| Crystal | Symmetry | Case | Theory | Remark | Result |
|---|---|---|---|---|---|
| As2SSe2 | C2/m | 1 GPa | r2SCAN+D4 | - | volume 22.8 A^3/atom |
| ZnMn2SnO6 | R3 | collinear AFM, moments changing sign from one (0001) plane to the next | r2SCAN+rVV10 | doubtful: it includes the strain energy of another functional's geometry | energy relative to the FM-initialized state 22.35 meV per Mn atom |
| C14H12O8S4 | P-1 | (001) biaxial strain, ε∥ = +2%, ε⊥ = 0 | HSE06+D3 | - | theoretical minimum direct band gap 1.831 eV |
| GeIrF6 | R-3 | - | MS-B86bl | - | near-Fermi-level density of states (DOS, window half-width ≈ 0.4 eV) 0.288 states/eV per atom |
| IrMn | P4/mmm | - | LDA | - | near-Fermi-level density of states (DOS, window half-width ≈ 0.4 eV) 0.998 states/eV per atom; largest on-site spin moment 1.530 μB; magneto-crystalline anisotropy energy per atom (positive values indicate an easy axis) 0.291 meV atom⁻¹; magnetocrystalline anisotropy energy per unit volume (positive values favor an easy axis) 3.805 MJ/m³; μ_orb of the most magnetic element 0.039 μB |
| TiTa2Ge2 | P4/mbm | - | SCAN | - | near-Fermi-level density of states (DOS, window half-width ≈ 0.2 eV) 0.302 states/eV per atom |
| Cr2Fe | P-3m1 | - | AM05 | doubtful: it includes the strain energy of another functional's geometry | E_f 0.09 eV/atom |
| MgSc2SiO6 | R-3 | - | LDA | - | bulk modulus K 161 GPa |
| Ca2Cd3Cu2 | C2/m | - | BLYP | - | near-Fermi-level density of states (DOS, window half-width ≈ 0.2 eV) 0.455 states/eV per atom |
| BeCd3Te4 | I-42m | +3.38% shear deformation between [100] and [001] | HSE06 | - | theoretical band gap 1.92 eV |
| Cs2PdCdBr6 | I4/mmm | - | GGA-PBEsol | - | lowest photon energy hν with α ≥ 10 μm⁻¹ 0.821 eV; refractive index at a wavelength of 589 nm 2.078; absorption index k at 589 nm 1.047; refractive index at a wavelength of 193 nm 2.175; absorption index k at 193 nm 0.720 |
| Ba3MoO6 | C2/m | - | GGA-PBEsol | - | E_f -2.68 eV/atom |